DFT results

* RbAgPS₃ in P2₁/c, (021) slab: r2SCAN (remark: perhaps lowered by a distortion) surface energy γ 0.2 J m-2
* Cu₂Sn in P6₃/mmc, (0001) slab: r2SCAN+rVV10 surface energy γ 0.2 J m-2
* Ba₃Ta₂O₈ in I4₁/a, (211) slab: r2SCAN surface energy γ 0.6 J m-2
* WSi in P2₁3, (110) slab: r2SCAN surface energy γ 2.3 J m-2